Computed values

tetragonal CdSiN2 (space group I-42d), B_Si, 1 in 8 / r2SCAN meta-GGA / total magnetization of the cell: 1 μ_B / maximum local spin moment: 0.114 μ_B
scheelite LaNbO4, Al_Nb, 1 in 8 / GGA-PBEsol / total magnetization of the cell: 2 μ_B / maximum local spin moment: 0.313 μ_B
Zn3SSe2 (space group P31m), Fe substituting for Zn (next to 4 Se), 1 in 18 / GGA-PBEsol / total magnetization of the cell: 4.001 μ_B / maximum local spin moment: 3.186 μ_B
monoclinic Li3Tl2Br5 (space group C2/m), V_Br (q = 0) (site 3 of 3), 30-atom cell / DFT-LDA (remark: doubtful: the moment doesn't fit the electron count, so bands are partly filled on this k-mesh) / total magnetization of the cell: 0.852 μ_B / maximum local spin moment: 0.099 μ_B
SrBeAsH (space group P3m1), neutral H interstitial, 36-atom cell / r2SCAN meta-GGA / total magnetization of the cell: 1 μ_B / maximum local spin moment: 0.172 μ_B
tetragonal CsCoC4O4 (space group I-4), V_Co (q = 0), 40-atom cell / MS1 / total magnetization of the cell: 1.002 μ_B / maximum local spin moment: 0.063 μ_B
Zn2SiO4-II, Pt_Zn, 1 in 8 / TM / total magnetization of the cell: 2 μ_B / maximum local spin moment: 1.361 μ_B
chalcopyrite AgInS2 (space group I-42d), Zr substituting for Ag, 1 in 10 / r²SCAN+D3(BJ)-ATM (remark: doubtful: the moment doesn't fit the electron count, so bands are partly filled on this k-mesh) / total magnetization of the cell: 2.037 μ_B / maximum local spin moment: 0.764 μ_B
Sr2PbO4-type Cd2SnO4, V_Sn (q = 0), 28-atom cell / r2SCAN meta-GGA / total magnetization of the cell: 4 μ_B / maximum local spin moment: 0.840 μ_B
tetragonal CuMn4GaSe8 (space group I-4m2), V_Se (q = 0) (next to 1 Cu and 3 Mn), 28-atom cell / HISS / total magnetization of the cell: 33.98 μ_B / maximum local spin moment: 4.356 μ_B
D019 WCo3 (space group P6_3/mmc), Ga_Co, 5.56% Ga / GGA-PBEsol / total magnetization of the cell: 0.000 μ_B / maximum local spin moment: 0.000 μ_B
Ga2Te5 (space group I4/m), Nb substituting for Te (3-fold site), 1 in 20 / GGA-PBEsol / total magnetization of the cell: 0.923 μ_B / maximum local spin moment: 0.445 μ_B